SiNF [P-3m1, No. 164] by r²SCAN -> r2SCAN high-frequency relative permittivity 2.80
AlCd2Mg2LiTe6 [C2, No. 5], (101) surface plane by HSE06, as a correction to r²SCAN+rVV10 -> ionization energy of the lowest-energy surface (HSE06) 6.06 eV, EA (HSE06) 3.31 eV
Be3Ir [P6_3/mmc, No. 194], (0001) surface plane by r²SCAN -> workfunction 5.00 eV
MoB2O6 [Pmn21] by r²SCAN+U+rVV10 -> volume per atom 11.4 Å³ per atom
PdFe3 [P4/nmm, No. 129], (001) surface plane by RPBE -> H adsorption energy (RPBE) -0.06 eV, N adsorption energy (RPBE) 1.27 eV, ΔE_H* − ΔE_N* (RPBE) -1.33 eV
wurtzite ZnTe by r²SCAN+rVV10 -> formation energy from the elements -0.53 eV atom⁻¹ [observed: ZnTe (F-43m): formation enthalpy -28.1 kcal/mol (298 K)]
AlMg8Si7As16 [P-4, No. 81], (112) surface plane, slab: large by BEEF-vdW, on RPBE's structures -> E_ads(Cl) from BEEF-vdW -1.16 eV
Rh4Fe3Li [Im-3m, No. 229], (100) surface plane by r²SCAN -> surface formation energy 2.30 J/m²
TaLaO4 [Cmc2_1, No. 36] by r²SCAN -> shear modulus G 72 GPa, E 184 GPa
RuNiP [F-43m, No. 216], (110) surface plane, treated as non-magnetic by r²SCAN -> workfunction 4.75 eV
AgLiNa2O2 [Ibam, No. 72] by r²SCAN -> bulk modulus B 63 GPa
Ni7Pt25 [R-3m] by r²SCAN -> formation energy from the elements -0.09 eV atom⁻¹